Simulation summary

Q: What does r²SCAN+rVV10 with HSE06 band edges give for a RbLuO2(0001)/BaSnO3(110) heterostructure?
A: The VBO (RbLuO2 − BaSnO3) is 2.45 eV and the CBO (RbLuO2 − BaSnO3) is 5.04 eV.

Task: estimate the r²SCAN+rVV10 with HSE06 band edges result for a CaCd2P2(0001)/hexagonal BN(0001) heterostructure.
Answer: VBO (CaCd2P2 − BN) 2.78 eV and CBO (CaCd2P2 − BN) -1.12 eV

Q: What does r²SCAN+rVV10 with HSE06 band edges give for a SrZrN2(10-14)/Ge(110) heterostructure?
A: The VBO (SrZrN2 − Ge) is -1.03 eV and the CBO (SrZrN2 − Ge) is -0.556 eV.

Task: estimate the r²SCAN+rVV10 with HSE06 band edges result for a SrCN2(01-12)/Cu3VSe4(110) heterostructure.
Answer: VBO (SrCN2 − Cu3VSe4) -1.17 eV and CBO (SrCN2 − Cu3VSe4) 1.54 eV